{"formula": "rhombohedral Sc8Ge3SbTe4", "sg": "No. 166", "xc": "DFT (r2SCAN)", "volume-normalized absorption cross section of a small nanosphere in water (400–700 nm) [μm²/μm³]": 14, "volume-normalized absorption cross section of a small nanosphere in water (700–1350 nm) [μm²/μm³]": 4.0}
{"formula": "hexagonal scandium trialuminide", "sg": "No. 194", "xc": "DFT (r2SCAN)", "volume-normalized absorption cross section of a small nanosphere in water (400–700 nm) [μm²/μm³]": 10, "volume-normalized absorption cross section of a small nanosphere in water (700–1350 nm) [μm²/μm³]": 4.2}
{"formula": "orthorhombic ScRh2Sn2", "sg": "No. 59", "xc": "DFT (r2SCAN)", "volume-normalized absorption cross section of a small nanosphere in water (400–700 nm) [μm²/μm³]": 15, "volume-normalized absorption cross section of a small nanosphere in water (700–1350 nm) [μm²/μm³]": 5.9}
{"formula": "orthorhombic Ta14WIr", "sg": "No. 65", "xc": "DFT (r2SCAN)", "volume-normalized absorption cross section of a small nanosphere in water (400–700 nm) [μm²/μm³]": 14, "volume-normalized absorption cross section of a small nanosphere in water (700–1350 nm) [μm²/μm³]": 4.9}
{"formula": "Ta3NbZn8", "sg": "P3m1", "xc": "DFT (r2SCAN)", "volume-normalized absorption cross section of a small nanosphere in water (400–700 nm) [μm²/μm³]": 16, "volume-normalized absorption cross section of a small nanosphere in water (700–1350 nm) [μm²/μm³]": 3.7}
{"formula": "cubic MnIrPd6", "sg": "No. 225", "xc": "DFT (r2SCAN)", "volume-normalized absorption cross section of a small nanosphere in water (400–700 nm) [μm²/μm³]": 17, "volume-normalized absorption cross section of a small nanosphere in water (700–1350 nm) [μm²/μm³]": 2.8}
{"formula": "tetragonal SrCd2Ge2", "sg": "No. 139", "xc": "DFT (r2SCAN)", "volume-normalized absorption cross section of a small nanosphere in water (400–700 nm) [μm²/μm³]": 11, "volume-normalized absorption cross section of a small nanosphere in water (700–1350 nm) [μm²/μm³]": 5.5}
{"formula": "tetragonal Sr2ZrPd3As4", "sg": "No. 115", "xc": "DFT (r2SCAN)", "volume-normalized absorption cross section of a small nanosphere in water (400–700 nm) [μm²/μm³]": 16, "volume-normalized absorption cross section of a small nanosphere in water (700–1350 nm) [μm²/μm³]": 9.5}
{"formula": "Ir3AuZn4", "sg": "I4/mmm", "xc": "DFT (r2SCAN)", "volume-normalized absorption cross section of a small nanosphere in water (400–700 nm) [μm²/μm³]": 18, "volume-normalized absorption cross section of a small nanosphere in water (700–1350 nm) [μm²/μm³]": 5.4}
{"formula": "tetragonal LaNi4Si4", "sg": "No. 87", "xc": "DFT (r2SCAN)", "volume-normalized absorption cross section of a small nanosphere in water (400–700 nm) [μm²/μm³]": 13, "volume-normalized absorption cross section of a small nanosphere in water (700–1350 nm) [μm²/μm³]": 4.3}
{"formula": "tetragonal Sc2HfGa9", "sg": "No. 123", "xc": "DFT (r2SCAN)", "volume-normalized absorption cross section of a small nanosphere in water (400–700 nm) [μm²/μm³]": 10, "volume-normalized absorption cross section of a small nanosphere in water (700–1350 nm) [μm²/μm³]": 4.4}
{"formula": "orthorhombic MgCuAl", "sg": "No. 74", "xc": "DFT (r2SCAN)", "volume-normalized absorption cross section of a small nanosphere in water (400–700 nm) [μm²/μm³]": 9.1, "volume-normalized absorption cross section of a small nanosphere in water (700–1350 nm) [μm²/μm³]": 2.7}
{"formula": "orthorhombic Ti2VB2", "sg": "No. 71", "xc": "DFT (r2SCAN)", "volume-normalized absorption cross section of a small nanosphere in water (400–700 nm) [μm²/μm³]": 13, "volume-normalized absorption cross section of a small nanosphere in water (700–1350 nm) [μm²/μm³]": 5.6}
{"formula": "γ-Mg17Al12", "xc": "DFT (r2SCAN)", "volume-normalized absorption cross section of a small nanosphere in water (400–700 nm) [μm²/μm³]": 5.2, "volume-normalized absorption cross section of a small nanosphere in water (700–1350 nm) [μm²/μm³]": 1.6}
{"formula": "cubic RuGe", "sg": "No. 221", "xc": "DFT (r2SCAN)", "volume-normalized absorption cross section of a small nanosphere in water (400–700 nm) [μm²/μm³]": 12, "volume-normalized absorption cross section of a small nanosphere in water (700–1350 nm) [μm²/μm³]": 8.4}
{"formula": "hexagonal Y2NiSi3", "sg": "No. 191", "xc": "DFT (r2SCAN)", "volume-normalized absorption cross section of a small nanosphere in water (400–700 nm) [μm²/μm³]": 15, "volume-normalized absorption cross section of a small nanosphere in water (700–1350 nm) [μm²/μm³]": 5.1}
{"formula": "hexagonal YTiSi3", "sg": "No. 194", "xc": "DFT (r2SCAN)", "volume-normalized absorption cross section of a small nanosphere in water (400–700 nm) [μm²/μm³]": 11, "volume-normalized absorption cross section of a small nanosphere in water (700–1350 nm) [μm²/μm³]": 4.8}
{"formula": "monoclinic Sr3Rh2Sb4", "sg": "No. 12", "xc": "r²SCAN+rVV10", "volume-normalized absorption cross section of a small nanosphere in water (400–700 nm) [μm²/μm³]": 19, "volume-normalized absorption cross section of a small nanosphere in water (700–1350 nm) [μm²/μm³]": 5.7}
{"formula": "tetragonal LiLa2Rh4P3", "sg": "No. 115", "xc": "DFT (r2SCAN)", "volume-normalized absorption cross section of a small nanosphere in water (400–700 nm) [μm²/μm³]": 13, "volume-normalized absorption cross section of a small nanosphere in water (700–1350 nm) [μm²/μm³]": 5.1}
{"formula": "orthorhombic Sc2PtCuAl4", "sg": "No. 38", "xc": "DFT (r2SCAN)", "volume-normalized absorption cross section of a small nanosphere in water (400–700 nm) [μm²/μm³]": 16, "volume-normalized absorption cross section of a small nanosphere in water (700–1350 nm) [μm²/μm³]": 4.0}
{"formula": "ScZr6Zn", "sg": "Amm2", "xc": "DFT (r2SCAN)", "volume-normalized absorption cross section of a small nanosphere in water (400–700 nm) [μm²/μm³]": 13, "volume-normalized absorption cross section of a small nanosphere in water (700–1350 nm) [μm²/μm³]": 4.3}
{"formula": "orthorhombic Sr2Zn2In3", "sg": "No. 63", "xc": "DFT (r2SCAN)", "volume-normalized absorption cross section of a small nanosphere in water (400–700 nm) [μm²/μm³]": 17, "volume-normalized absorption cross section of a small nanosphere in water (700–1350 nm) [μm²/μm³]": 5.9}
{"formula": "monoclinic Sc2WRuC3", "sg": "No. 8", "xc": "DFT (r2SCAN)", "volume-normalized absorption cross section of a small nanosphere in water (400–700 nm) [μm²/μm³]": 16, "volume-normalized absorption cross section of a small nanosphere in water (700–1350 nm) [μm²/μm³]": 5.5}
{"formula": "URh2Ge2", "sg": "I4/mmm", "xc": "DFT (r2SCAN)", "volume-normalized absorption cross section of a small nanosphere in water (400–700 nm) [μm²/μm³]": 17, "volume-normalized absorption cross section of a small nanosphere in water (700–1350 nm) [μm²/μm³]": 4.9}
{"formula": "Sc4IrPd2Zn", "sg": "R-3m", "xc": "DFT (r2SCAN)", "volume-normalized absorption cross section of a small nanosphere in water (400–700 nm) [μm²/μm³]": 25, "volume-normalized absorption cross section of a small nanosphere in water (700–1350 nm) [μm²/μm³]": 7.6}
{"formula": "monoclinic Ba2AuZn2", "sg": "No. 12", "xc": "DFT (r2SCAN)", "volume-normalized absorption cross section of a small nanosphere in water (400–700 nm) [μm²/μm³]": 38, "volume-normalized absorption cross section of a small nanosphere in water (700–1350 nm) [μm²/μm³]": 5.6}
{"formula": "hexagonal CaZnSn", "sg": "No. 194", "xc": "DFT (r2SCAN)", "volume-normalized absorption cross section of a small nanosphere in water (400–700 nm) [μm²/μm³]": 18, "volume-normalized absorption cross section of a small nanosphere in water (700–1350 nm) [μm²/μm³]": 2.1}
{"formula": "Mg2NiSn2", "sg": "I41/amd", "xc": "DFT (r2SCAN)", "volume-normalized absorption cross section of a small nanosphere in water (400–700 nm) [μm²/μm³]": 19, "volume-normalized absorption cross section of a small nanosphere in water (700–1350 nm) [μm²/μm³]": 3.5}
{"formula": "monoclinic Ag7Au5", "sg": "No. 12", "xc": "DFT (r2SCAN)", "volume-normalized absorption cross section of a small nanosphere in water (400–700 nm) [μm²/μm³]": 39, "volume-normalized absorption cross section of a small nanosphere in water (700–1350 nm) [μm²/μm³]": 0.82}
{"formula": "hexagonal Sr5Al5Sn", "sg": "No. 187", "xc": "DFT (r2SCAN)", "volume-normalized absorption cross section of a small nanosphere in water (400–700 nm) [μm²/μm³]": 17, "volume-normalized absorption cross section of a small nanosphere in water (700–1350 nm) [μm²/μm³]": 4.8}
{"formula": "orthorhombic ZrCrB2", "sg": "No. 38", "xc": "DFT (r2SCAN)", "volume-normalized absorption cross section of a small nanosphere in water (400–700 nm) [μm²/μm³]": 13, "volume-normalized absorption cross section of a small nanosphere in water (700–1350 nm) [μm²/μm³]": 3.5}
{"formula": "trigonal CaYNi2P2", "sg": "No. 164", "xc": "DFT (r2SCAN)", "volume-normalized absorption cross section of a small nanosphere in water (400–700 nm) [μm²/μm³]": 27, "volume-normalized absorption cross section of a small nanosphere in water (700–1350 nm) [μm²/μm³]": 8.2}